Computed values

Task: estimate the DFT-HSE06 result for Sc4RuNi (I422) (4 GPa).
Answer: elastic stiffness c33 200.4 GPa, elastic stiffness c44 8.47 GPa, Poisson's ratio νH in the Hill approximation 0.410, polycrystalline P-wave velocity 5.238 km s⁻¹, transverse sound velocity vt of the polycrystalline aggregate 2.048 km s⁻¹ and Debye temperature (elastic) 260.5 K

Task: estimate the DFT-r2SCAN result for ScIr2Ga4 (R-3m).
Answer: elastic stiffness c33 246.2 GPa, elastic stiffness c44 36.77 GPa, Poisson's ratio νH in the Hill approximation 0.366, polycrystalline P-wave velocity 4.543 km s⁻¹, transverse sound velocity vt of the polycrystalline aggregate 2.090 km s⁻¹ and Debye temperature (elastic) 278.1 K